First-principles data

Cr-Pd compound CrPd3 (space group I4/mmm), at a pressure of 7.5 GPa / LAK / density of states N(E) averaged over approximately EF ± 0.2 eV 1.125 states/eV per atom / spin polarisation in the vicinity of the Fermi level 65.25 % / largest on-site spin moment 3.445 Bohr magnetons
manganese copper germanide (Mn5CuGe2) (space group Amm2), -3% uniaxial deformation along [010] / r2SCAN / density of states N(E) averaged over approximately EF ± 0.2 eV 0.743 states/eV per atom / spin polarisation in the vicinity of the Fermi level -37.88 % / largest on-site spin moment 3.537 Bohr magnetons / total energy per atom referenced to zero strain 18.58 meV atom⁻¹ / uniaxial stress (tension positive) -7.625 GPa
Bi5SeS4 (space group Immm) / HSE06 / density of states N(E) averaged over approximately EF ± 0.2 eV 0.485 states/eV per atom
yttrium nickel aluminum germanide (YNiAl4Ge2) (space group R-3m) / WC / density of states N(E) averaged over approximately EF ± 0.2 eV 0.207 states/eV per atom
cobalt iridium germanide (CoIrGe2) (space group P2_1) / PBEsol / density of states N(E) averaged over approximately EF ± 0.2 eV 0.373 states/eV per atom
platinum telluride (PtTe) (space group R-3m) / rev-vdW-DF2 / density of states N(E) averaged over approximately EF ± 0.2 eV 0.482 states/eV per atom / ⟨vF⟩ 7.889 10⁵ m/s
MnP-type nickel germanide, ε_biax = +2% in the (001) plane, all other strains zero / LDA / density of states N(E) averaged over approximately EF ± 0.2 eV 0.307 states/eV per atom
Ta-Cr compound Ta3Cr5 (space group Cmmm) / revTPSS / density of states N(E) averaged over approximately EF ± 0.2 eV 0.717 states/eV per atom